First-principles data

At the scalar-relativistic r2SCAN level, an isolated pair of neutral Sn and Os atoms (lowest electronic state found, relative to the separate atoms) (remark: not checked against measurements; lacks spin-orbit coupling, which matters here) shows a potential energy of interaction with the atoms 1.1 Å apart of 188.4 eV, a potential energy of interaction with the atoms 1.2 Å apart of 121.7 eV, a potential energy of interaction with the atoms 1.3 Å apart of 78.64 eV, a potential energy of interaction with the atoms 1.4 Å apart of 50.83 eV, a potential energy of interaction with the atoms 1.5 Å apart of 32.86 eV and a potential energy of interaction with the atoms 1.6 Å apart of 20.28 eV.
At the binary-encounter-Bethe (BEB) theory on Hartree-Fock orbitals with an ωB97M-V threshold level, gaseous SbO2(OH) (name: hydroxodioxoantimony) (remark: not checked against measurements) shows a total electron-impact ionization cross section Q$_{ion}$(12 eV) of 0.0434 Å², a total electron-impact ionization cross section Q$_{ion}$(15 eV) of 0.462 Å², a total electron-impact ionization cross section Q$_{ion}$(20 eV) of 1.93 Å², a total electron-impact ionization cross section Q$_{ion}$(30 eV) of 4.38 Å², a total electron-impact ionization cross section Q$_{ion}$(50 eV) of 6.72 Å² and a total electron-impact ionization cross section Q$_{ion}$(70 eV) of 7.51 Å².
According to HISS, a single F-for-O substitution in an amorphous oxide with cation composition In:Ga:Zn = 4:2:3 (Fermi level at the conduction band minimum, against ½F2 and ½O2) (remark: a learned potential made the glass; not checked against measurements) has a site-to-site variation (standard deviation) of ΔH$_{f}$ for the defect with charge +1 of 0.34 eV.
According to DD-PBE0 on HSE06 geometries, the C$_{\mathrm{i}}$–B$_{\mathrm{C}}$ complex in 4H-carborundum (#186) (4H polytype, charge 0, spin 1/2, on the quasi-cubic site of C, about Cs symmetry, nucleus: Si with 4 C at 1.91 to 1.94 Å, 2.49 Å from the atom with the most spin) (remark: this charge is never the stable one; the isotropic part lacks core polarization) has a ²⁹Si isotropic hyperfine coupling constant of 6.92 MHz and an anisotropic HF interaction constant b for ²⁹Si (defined by A∥ = a + 2b) of -3.00 MHz.
At the LC-ωPBE-D3(BJ)/SMD//B3LYP-D4 level, the transformation of NH$_{2}$OH plus SiH$_{2}$(GeH$_{3}$)$_{2}$ into SiH$_{2}$(GeH$_{3}$)(ONH$_{2}$) plus GeH$_{4}$ under aqueous conditions (undissociated molecules at 1 mol/L in pure water, no explicit solvent) (remark: checked against only a few measurements) shows a Δ$_{r}$G(25 °C) of -40.5 kJ/mol.
According to (RPA+rSE)@PBEsol//r2SCAN+rVV10, the reaction O(surface) + 2 HF(g) → 2 F(surface) + H2O(g) on restructured surface of fluorine-containing amorphous HfO$_{2}$ following exchange of 5.0 oxygen atoms per nm² for 2 F apiece (1.20 nm² cell) (remark: not checked against measurements; a rebuilt layer, which a real surface needn't reach; one patch of a glass that a learned potential made; rSE may overbind here) has a coverage-averaged reaction energy, 0 → this coverage of -1.55 eV.
At the r2SCAN+rVV10 level, the etch step *Sr + *OH + HF(g) → *Sr-F + H2O(g) (HF turning OH into H2O, with its F going to Sr) on hydroxylated tetragonal SrTiO3(001), SrO-ended, with 3.3 OH that bridge two Sr and 3.3 lattice OH per nm² (1.21 nm² cell) (remark: not checked against measurements; the surface is metastable, as it has a lower form) shows a ΔE (separated reactants → separated products) of -0.06 eV, an energy of reaction at the most favorable site found, from isolated reactants to desorbed products of -0.80 eV and an energy of the adsorbed product state with respect to the separated reactants of -1.42 eV.
At the ωB97M-V//ωB97X-D3(BJ) level, the gas-phase dissociative ionization e⁻ + Mo(CO)4(NH3) → Mo(CO)3(NH3) + CO⁺ + 2 e⁻ (remark: not checked against measurements) shows a thermochemical onset at 0 K of 15.66 eV.
At the scalar-relativistic Hartree-Fock level, a single gas-phase pair of neutral Mn and W atoms (lowest electronic state found, head-on collision, by centre-of-mass energy) (remark: not checked against measurements) shows a r$_{min}$ at 300 eV of 0.843 Å, a r$_{min}$ at 1000 eV of 0.635 Å and a r$_{min}$ at 3000 eV of 0.4588 Å.
At the rev-vdW-DF2 level, the reaction MoCp2* → Mo(cyclo[CCHCHCHCH])(Cp)* + H* on Mo/N-terminated β-Mo2N(001) (remark: this method puts whole depositions too far uphill) shows a reaction energy relative to isolated adsorbed species, without coadsorbate interactions of -0.54 eV.
At the transition-state theory on optB88-vdW//r2SCAN+rVV10 level, the reaction Hf(MeCp)2Me(OMe) → Hf(MeCp)2(OMe)* + Me* (Hf(MeCp)2Me(OMe) = methoxo(methyl)bis(methylcyclopentadienyl)hafnium) on clean Cu(111) (1.48 nm² cell, gas at 10 Pa) (remark: r2SCAN+rVV10 missed its lab check on sticking probabilities; from a constrained structure, not a true saddle; the product can fall back, so it assumes a further step that takes 1 s; with estimated vibrations) shows a log10(r$_{net}$ / s⁻¹) per site at 150 °C, competing reactions neglected of -6.5, a log10(r$_{net}$ / s⁻¹) per site at 250 °C, competing reactions neglected of -8.2, a log10(r$_{net}$ / s⁻¹) per site at 350 °C, competing reactions neglected of -9.3 and a log10(r$_{net}$ / s⁻¹) per site at 450 °C, competing reactions neglected of -10.1.
According to r2SCAN+rVV10, MeCHO adsorbed on Mo(110), with half a layer of O in threefold hollows (2×1) (coverage 0.89 per nm², intact) has a shortest adsorbate–surface C–Mo distance of 2.36 Å, a shortest adsorbate–surface O–Mo distance of 2.06 Å, a largest change in d(C–O) from the free to the adsorbed molecule of 0.195 Å, a largest change in d(C–H) from the free to the adsorbed molecule of -0.010 Å and a largest Δd(C-C) on adsorption of 0.010 Å.